Relaxed structures from a DFT study of these cases:
- the reaction La* + Cl* + Htfac(g) → La(tfac)* + HCl(g) (tfac = trifluoroacetylacetonate) at a top La atom (originally bonded to 8 Cl) on LaCl3(10-10)
- the reaction La(tfac)* + 2 Cl* → La vacancy + LaCl2(tfac)(g) (tfac = trifluoroacetylacetonate) at a top La atom (originally bonded to 8 Cl) on LaCl3(10-10)
- the reaction La* + 3 Cl* → La vacancy + LaCl3(g) at a top La atom (originally bonded to 8 Cl) on LaCl3(10-10)
- the reaction La* + 3 Cl* + Htfac(g) → La vacancy + LaCl2(tfac)(g) + HCl(g) (tfac = trifluoroacetylacetonate) at a top La atom (originally bonded to 8 Cl) on LaCl3(10-10)
- the etch reaction LaCl3(s) + Htfac(g) → LaCl2(tfac)(g) + HCl(g) (tfac = trifluoroacetylacetonate) of bulk LaCl3 (P63/m)
- a top La atom (originally bonded to 8 Cl) carrying 1 tfac (the surface has 1 Cl fewer; tfac = trifluoroacetylacetonate) on LaCl3(10-10)

They can include metastable forms and reference structures, such as a clean host or a free molecule. Learned potentials proposed many of the starting structures, and made any amorphous part.

A slab (C5Cl71F3H4La24O2), relaxed in r2SCAN+rVV10 with the first 24 atoms held:
109
Lattice="14.9225 0 0 7.4612 13.1115 0 0 0 32.5" pbc="T T F"
Cl 4.605 1.092 6.001
Cl 12.065 1.092 6
Cl 4.604 5.463 6
Cl 12.065 5.463 6
Cl 12.065 9.834 6
Cl 19.526 9.833 6.001
Cl 1.692 1.092 7.381
Cl 9.152 1.092 7.381
Cl 9.153 5.463 7.381
Cl 16.614 5.463 7.381
Cl 9.153 9.833 7.381
Cl 16.614 9.833 7.381
La 3.735 3.277 7.649
La 11.196 3.277 7.649
La 11.196 7.648 7.649
La 18.657 7.647 7.649
La 11.196 12.018 7.649
La 18.657 12.018 7.649
Cl 6.613 3.278 7.957
Cl 14.074 3.277 7.956
Cl 6.613 7.648 7.957
Cl 14.074 7.648 7.956
Cl 14.074 12.018 7.957
Cl 21.535 12.018 7.956
Cl 4.499 1.09 9.484
Cl 11.958 1.093 9.481
Cl 4.497 5.46 9.485
Cl 11.958 5.462 9.486
Cl 11.959 9.838 9.485
Cl 19.419 9.834 9.485
La 7.431 1.089 9.774
La 14.889 1.09 9.774
La 7.427 5.46 9.765
La 14.888 5.46 9.766
La 7.426 9.838 9.77
La 14.89 9.839 9.77
Cl 1.934 3.273 9.97
Cl 9.397 3.275 9.97
Cl 16.856 7.648 9.968
Cl 9.394 7.65 9.969
Cl 9.394 12.02 9.972
Cl 16.861 12.021 9.97
Cl 6.287 3.269 11.384
Cl 13.744 3.268 11.384
Cl 6.282 7.645 11.375
Cl 13.746 7.656 11.373
Cl 13.762 12.026 11.398
Cl 21.201 12.027 11.392
Cl 1.158 1.087 12.483
Cl 8.642 1.091 12.485
Cl 8.633 5.461 12.463
Cl 16.095 5.454 12.458
Cl 8.626 9.843 12.47
Cl 16.097 9.84 12.467
Cl 12.976 5.473 13.831
Cl 5.54 1.088 13.914
Cl 12.987 1.105 13.945
Cl 5.526 5.449 13.872
Cl 20.441 9.822 13.866
Cl 12.982 9.851 13.879
La 7.5 3.268 14.078
La 14.944 3.282 14.087
La 7.477 7.654 14.064
La 14.951 7.65 14.061
La 7.465 12.017 14.107
La 14.982 12.022 14.117
Cl 17.884 7.637 14.347
Cl 10.417 7.653 14.347
Cl 2.958 3.262 14.37
Cl 10.424 3.273 14.378
Cl 10.41 12.025 14.38
Cl 17.875 12.025 14.399
Cl 0.826 1.1 15.924
Cl 8.306 5.462 15.873
Cl 15.769 5.474 15.877
Cl 8.314 9.813 15.897
Cl 15.743 9.792 15.882
Cl 8.332 1.147 15.967
La 11.181 5.45 16.132
La 3.706 1.088 16.213
La 3.715 5.466 16.184
La 11.188 9.832 16.188
La 18.631 9.824 16.197
La 11.239 1.122 16.337
Cl 13.209 7.633 16.447
Cl 5.77 3.29 16.487
Cl 13.229 3.399 16.483
Cl 5.771 7.628 16.464
Cl 20.681 11.948 16.487
Cl 13.231 12.02 16.489
O 10.402 3.389 17.526
Cl 10.315 7.605 17.845
Cl 17.775 7.615 17.849
Cl 17.667 11.881 17.836
Cl 2.855 3.281 17.855
Cl 10.313 12.001 17.855
H 7.913 4.093 18.392
O 12.034 1.291 18.53
C 9.842 3.285 18.683
H 9.11 5.293 18.833
C 8.779 4.272 19.036
C 11.287 1.462 19.528
C 10.183 2.307 19.628
H 8.476 4.192 20.076
F 19.859 12.714 20.499
H 9.637 2.301 20.559
C 11.712 0.7 20.798
F 10.653 0.349 21.543
F 12.496 1.494 21.551

A slab (C5Cl71F3H4La24O2), relaxed in r2SCAN+rVV10 with the first 24 atoms held:
109
Lattice="14.9225 0 0 7.4612 13.1115 0 0 0 32.5" pbc="T T F"
Cl 4.605 1.092 6.001
Cl 12.065 1.092 6
Cl 4.604 5.463 6
Cl 12.065 5.463 6
Cl 12.065 9.834 6
Cl 19.526 9.833 6.001
Cl 1.692 1.092 7.381
Cl 9.152 1.092 7.381
Cl 9.153 5.463 7.381
Cl 16.614 5.463 7.381
Cl 9.153 9.833 7.381
Cl 16.614 9.833 7.381
La 3.735 3.277 7.649
La 11.196 3.277 7.649
La 11.196 7.648 7.649
La 18.657 7.647 7.649
La 11.196 12.018 7.649
La 18.657 12.018 7.649
Cl 6.613 3.278 7.957
Cl 14.074 3.277 7.956
Cl 6.613 7.648 7.957
Cl 14.074 7.648 7.956
Cl 14.074 12.018 7.957
Cl 21.535 12.018 7.956
Cl 4.502 1.089 9.485
Cl 11.955 1.093 9.48
Cl 4.496 5.456 9.486
Cl 11.957 5.469 9.486
Cl 11.963 9.836 9.485
Cl 19.416 9.833 9.479
La 7.436 1.086 9.778
La 14.885 1.088 9.768
La 7.425 5.461 9.764
La 14.888 5.466 9.764
La 7.422 9.837 9.768
La 14.896 9.839 9.777
Cl 1.931 3.272 9.969
Cl 9.398 3.273 9.974
Cl 9.391 7.654 9.969
Cl 16.86 7.653 9.973
Cl 9.392 12.018 9.969
Cl 16.865 12.019 9.974
Cl 6.298 3.255 11.385
Cl 13.732 3.279 11.367
Cl 6.266 7.65 11.368
Cl 13.763 7.669 11.388
Cl 13.767 12.018 11.399
Cl 21.182 12.016 11.381
Cl 8.617 5.476 12.45
Cl 1.138 1.07 12.467
Cl 8.659 1.07 12.511
Cl 16.085 5.452 12.452
Cl 8.595 9.853 12.469
Cl 16.12 9.855 12.508
Cl 5.512 5.431 13.842
Cl 12.98 5.494 13.847
Cl 5.538 1.074 13.899
Cl 12.95 1.111 13.863
Cl 20.407 9.815 13.886
Cl 13.001 9.851 13.901
La 7.492 3.281 14.086
La 14.926 3.272 14.054
La 14.964 7.649 14.092
La 7.457 7.655 14.057
La 7.417 12.016 14.108
La 14.964 12.016 14.133
Cl 2.942 3.222 14.326
Cl 10.407 3.355 14.332
Cl 17.873 7.587 14.344
Cl 10.402 7.707 14.325
Cl 10.385 12.017 14.363
Cl 17.836 12.008 14.631
Cl 0.799 1.092 15.894
Cl 15.739 5.417 15.856
Cl 8.279 5.506 15.854
Cl 8.26 9.832 15.898
Cl 8.308 1.126 15.971
Cl 15.776 9.804 15.974
La 3.692 1.072 16.187
La 11.193 1.249 16.222
La 3.704 5.383 16.157
La 11.166 5.554 16.151
La 11.153 9.856 16.19
La 18.671 9.673 16.282
Cl 5.752 3.26 16.471
Cl 13.213 3.348 16.479
Cl 5.754 7.562 16.474
Cl 13.216 7.668 16.472
Cl 13.212 12.019 16.504
Cl 20.61 12.023 16.49
Cl 2.818 3.216 17.841
Cl 10.246 3.533 17.831
Cl 17.692 7.407 17.818
Cl 10.283 7.708 17.84
Cl 10.276 12.021 17.854
O 11.076 0.397 18.347
O 18.478 10.656 18.369
C 11.479 0.258 19.541
C 18.911 10.891 19.536
F 5.134 8.834 19.58
H 12.63 2.021 19.783
C 19.103 12.112 20.153
C 11.825 1.494 20.305
H 10.968 2.169 20.301
C 19.27 9.622 20.331
F 18.161 8.939 20.637
H 19.471 12.099 21.166
H 12.134 1.281 21.324
F 19.921 9.878 21.472

A slab (C5Cl71F3H4La24O2), relaxed in r2SCAN+rVV10 with the first 24 atoms held:
109
Lattice="14.9225 0 0 7.4612 13.1115 0 0 0 32.5" pbc="T T F"
Cl 4.605 1.092 6.001
Cl 12.065 1.092 6
Cl 4.604 5.463 6
Cl 12.065 5.463 6
Cl 12.065 9.834 6
Cl 19.526 9.833 6.001
Cl 1.692 1.092 7.381
Cl 9.152 1.092 7.381
Cl 9.153 5.463 7.381
Cl 16.614 5.463 7.381
Cl 9.153 9.833 7.381
Cl 16.614 9.833 7.381
La 3.735 3.277 7.649
La 11.196 3.277 7.649
La 11.196 7.648 7.649
La 18.657 7.647 7.649
La 11.196 12.018 7.649
La 18.657 12.018 7.649
Cl 6.613 3.278 7.957
Cl 14.074 3.277 7.956
Cl 6.613 7.648 7.957
Cl 14.074 7.648 7.956
Cl 14.074 12.018 7.957
Cl 21.535 12.018 7.956
Cl 4.502 1.094 9.485
Cl 11.955 1.093 9.478
Cl 4.501 5.455 9.483
Cl 11.956 5.464 9.481
Cl 11.957 9.841 9.487
Cl 19.419 9.827 9.488
La 7.437 1.098 9.778
La 14.883 1.099 9.773
La 7.436 5.451 9.773
La 14.882 5.457 9.765
La 7.424 9.833 9.763
La 14.89 9.839 9.764
Cl 1.929 3.276 9.971
Cl 9.407 3.278 9.971
Cl 9.397 7.643 9.972
Cl 16.853 7.64 9.969
Cl 9.387 12.028 9.974
Cl 16.863 12.023 9.971
Cl 6.313 3.272 11.4
Cl 13.717 3.276 11.39
Cl 6.296 7.615 11.371
Cl 13.734 7.653 11.365
Cl 13.77 12.041 11.388
Cl 21.181 12.031 11.378
Cl 8.623 9.84 12.444
Cl 1.115 1.123 12.487
Cl 8.672 1.113 12.498
Cl 8.654 5.437 12.506
Cl 16.054 5.436 12.467
Cl 16.097 9.827 12.45
Cl 12.934 5.493 13.847
Cl 20.432 9.767 13.798
Cl 12.982 9.873 13.835
Cl 5.537 1.11 13.9
Cl 5.545 5.427 13.9
Cl 12.952 1.114 13.963
La 14.939 7.651 14.042
La 7.523 3.255 14.141
La 14.872 3.293 14.128
La 7.479 7.642 14.064
La 7.44 12.013 14.061
La 14.986 12.03 14.096
Cl 17.87 7.585 14.318
Cl 10.425 7.687 14.313
Cl 10.386 12.093 14.325
Cl 2.916 3.276 14.368
Cl 17.882 11.961 14.377
Cl 10.391 3.3 14.603
Cl 8.315 9.837 15.828
Cl 8.314 1.045 15.943
Cl 0.767 1.117 15.93
Cl 15.737 5.476 15.886
Cl 15.733 9.786 15.863
Cl 8.314 5.501 15.983
La 18.627 9.754 16.146
La 11.186 9.936 16.127
La 3.684 1.121 16.187
La 3.705 5.446 16.188
La 11.17 5.633 16.162
La 11.265 0.943 16.403
Cl 13.21 7.69 16.439
Cl 20.703 11.796 16.418
Cl 5.753 3.275 16.511
Cl 5.759 7.628 16.458
Cl 13.208 12.044 16.473
Cl 13.093 3.501 16.591
Cl 17.755 7.578 17.842
Cl 10.305 7.895 17.805
Cl 10.269 12.073 17.83
O 10.386 2.561 17.914
Cl 2.814 3.281 17.865
Cl 17.731 11.756 17.891
O 12.549 0.918 18.387
F 10.284 5.172 18.724
C 10.679 2.911 19.101
F 8.566 3.976 19.321
C 12.611 1.472 19.511
C 9.863 4.119 19.537
C 11.664 2.44 19.937
H 14.66 1.623 19.971
H 13.96 0.055 20.335
C 13.774 1.128 20.383
F 10.055 4.518 20.786
H 11.766 2.88 20.917
H 13.638 1.45 21.413

A slab (C5Cl71F3H4La24O2), relaxed in r2SCAN+rVV10 with the first 24 atoms held:
109
Lattice="14.9225 0 0 7.4612 13.1115 0 0 0 32.5" pbc="T T F"
Cl 4.605 1.092 6.001
Cl 12.065 1.092 6
Cl 4.604 5.463 6
Cl 12.065 5.463 6
Cl 12.065 9.834 6
Cl 19.526 9.833 6.001
Cl 1.692 1.092 7.381
Cl 9.152 1.092 7.381
Cl 9.153 5.463 7.381
Cl 16.614 5.463 7.381
Cl 9.153 9.833 7.381
Cl 16.614 9.833 7.381
La 3.735 3.277 7.649
La 11.196 3.277 7.649
La 11.196 7.648 7.649
La 18.657 7.647 7.649
La 11.196 12.018 7.649
La 18.657 12.018 7.649
Cl 6.613 3.278 7.957
Cl 14.074 3.277 7.956
Cl 6.613 7.648 7.957
Cl 14.074 7.648 7.956
Cl 14.074 12.018 7.957
Cl 21.535 12.018 7.956
Cl 4.501 1.089 9.485
Cl 11.954 1.092 9.479
Cl 4.496 5.459 9.486
Cl 11.957 5.469 9.487
Cl 11.964 9.835 9.484
Cl 19.417 9.832 9.48
La 7.434 1.085 9.773
La 14.883 1.087 9.769
La 7.427 5.463 9.763
La 14.887 5.464 9.766
La 7.424 9.839 9.77
La 14.897 9.837 9.776
Cl 1.93 3.271 9.971
Cl 9.398 3.275 9.97
Cl 9.393 7.656 9.97
Cl 16.859 7.651 9.975
Cl 9.393 12.019 9.97
Cl 16.864 12.016 9.971
Cl 6.296 3.262 11.378
Cl 13.728 3.273 11.37
Cl 6.274 7.65 11.373
Cl 13.762 7.669 11.389
Cl 13.765 12.014 11.395
Cl 21.183 12.02 11.383
Cl 1.134 1.068 12.474
Cl 8.655 1.072 12.486
Cl 16.077 5.448 12.455
Cl 8.632 5.475 12.451
Cl 8.596 9.86 12.475
Cl 16.121 9.853 12.51
Cl 5.52 5.437 13.839
Cl 12.975 5.492 13.845
Cl 5.524 1.072 13.883
Cl 12.943 1.101 13.895
Cl 13.003 9.85 13.906
Cl 20.417 9.826 13.877
La 7.494 3.279 14.072
La 14.913 3.263 14.063
La 14.962 7.647 14.092
La 7.472 7.654 14.061
La 7.412 12.03 14.121
La 14.961 12.023 14.121
Cl 2.938 3.218 14.326
Cl 17.875 7.578 14.337
Cl 10.404 7.709 14.33
Cl 10.413 3.318 14.361
Cl 10.384 12.015 14.371
Cl 17.831 12.03 14.62
Cl 0.807 1.086 15.906
Cl 8.276 1.142 15.911
Cl 15.74 5.417 15.857
Cl 8.292 5.494 15.856
Cl 8.252 9.843 15.907
Cl 15.787 9.807 15.98
La 3.707 5.368 16.145
La 3.703 1.07 16.191
La 11.18 5.539 16.152
La 18.683 9.68 16.235
La 11.155 9.856 16.195
La 11.153 1.23 16.301
Cl 5.755 3.262 16.464
Cl 13.217 3.332 16.474
Cl 5.759 7.561 16.475
Cl 13.222 7.667 16.475
Cl 13.223 12.02 16.508
Cl 20.564 12.053 16.537
Cl 2.828 3.219 17.841
Cl 17.707 7.395 17.826
Cl 10.287 7.704 17.838
Cl 10.3 3.525 17.855
Cl 10.29 12.017 17.863
O 10.351 0.134 18.194
O 18.543 10.493 18.367
F 8.158 1.479 19.107
C 17.293 12.927 19.307
C 18.155 10.618 19.566
C 9.003 0.926 19.982
C 17.442 11.748 20.012
H 17.824 8.651 20.263
H 19.484 9.188 20.388
F 9.817 1.883 20.45
C 18.451 9.51 20.52
F 8.276 0.472 21.015
H 17.011 11.705 21
H 18.271 9.795 21.553

A molecule (C5Cl2F3H4LaO2), relaxed in r2SCAN+rVV10:
17
C5Cl2F3H4LaO2
La 0.692 2.699 -0.765
Cl 1.58 4.356 1.044
Cl 0.663 3.331 -3.296
O -1.095 1.334 -0.073
C -1.211 0.108 0.229
C -2.643 -0.283 0.619
F -2.766 -1.581 0.931
F -3.48 -0.022 -0.393
F -3.04 0.434 1.679
C -0.22 -0.86 0.243
C 1.124 -0.601 -0.096
C 2.129 -1.706 -0.053
O 1.549 0.544 -0.445
H -0.493 -1.863 0.528
H 2.587 -1.806 -1.039
H 1.697 -2.656 0.25
H 2.929 -1.429 0.637
